Calculated properties

With r2SCAN, we obtain for Hf3O (11-23) in No. 167 a ΔE_H* (r2SCAN) of -1.35 eV.
With r2SCAN, we obtain for the (110) surface of ZrNbCu in P4/nmm a ΔE_H* (r2SCAN) of -1.09 eV, an OH adsorption energy (r2SCAN) of -2.27 eV and a r2SCAN adsorption energy of H relative to that of OH of 1.18 eV.
With r2SCAN, we obtain for Ti2VNi12Al (0001) in No. 187 a ΔE_H* (r2SCAN) of -1.05 eV.
Calculations on FeB-type HfSi (001) in No. 62 (slab: large) with r2SCAN yield a ΔE_H* (r2SCAN) of -0.18 eV.
Calculations on the (001) surface of MgTiGa2 in P4/mmm (slab: large) with r2SCAN yield a ΔE_H* (r2SCAN) of -0.34 eV, an OH adsorption energy (r2SCAN) of -1.902 eV and a r2SCAN adsorption energy of H relative to that of OH of 1.57 eV.
Calculations on L12 TaIr3 (111) in No. 221 with r2SCAN yield a ΔE_H* (r2SCAN) of -0.87 eV, an OH adsorption energy (r2SCAN) of -0.897 eV and a r2SCAN adsorption energy of H relative to that of OH of 0.03 eV.
With r2SCAN, we obtain for CaNiSn3 (131) in No. 65 a ΔE_H* (r2SCAN) of -0.385 eV, a CO adsorption energy (r2SCAN) of -1.83 eV and a r2SCAN adsorption energy of H relative to that of CO of 1.45 eV.
With r2SCAN, we obtain for L10-ordered MnGa (101) a ΔE_H* (r2SCAN) of -0.19 eV, a ΔE_N* (r2SCAN) of 0.21 eV and a r2SCAN adsorption energy of H relative to that of N of -0.40 eV.
With r2SCAN, we obtain for the (201) surface of Ce2Ni2In in P4/mbm a ΔE_H* (r2SCAN) of -0.79 eV, a ΔE_N* (r2SCAN) of -1.81 eV and a r2SCAN adsorption energy of H relative to that of N of 1.02 eV.
Calculations on the (100) surface of BaMg3Ga in P21/m with r2SCAN yield a ΔE_H* (r2SCAN) of -0.59 eV, a ΔE_O* (r2SCAN) of -2.28 eV and a r2SCAN adsorption energy of H relative to that of O of 1.69 eV.
With r2SCAN, we obtain for Nb3S2 (001) in No. 139 a ΔE_H* (r2SCAN) of 0.46 eV.
With r2SCAN, we obtain for Mn3Ga4 (11-2) in No. 12 a ΔE_H* (r2SCAN) of -0.20 eV, a ΔE_N* (r2SCAN) of 0.13 eV and a r2SCAN adsorption energy of H relative to that of N of -0.33 eV.
Calculations on GdAg2 (110) in No. 139 with r2SCAN yield a ΔE_H* (r2SCAN) of -0.33 eV, a CO adsorption energy (r2SCAN) of -1.25 eV and a r2SCAN adsorption energy of H relative to that of CO of 0.92 eV.
Calculations on Ta2Nb5W5 (001) in No. 12 with r2SCAN yield a ΔE_H* (r2SCAN) of -1.13 eV, a ΔE_N* (r2SCAN) of -2.29 eV and a r2SCAN adsorption energy of H relative to that of N of 1.16 eV.
With r2SCAN, we obtain for the (100) surface of Ag3Sb in Pmmn (slab: large) a ΔE_H* (r2SCAN) of 0.18 eV.
With r2SCAN, we obtain for MgTi3N (100) in No. 221 a ΔE_H* (r2SCAN) of -0.90 eV.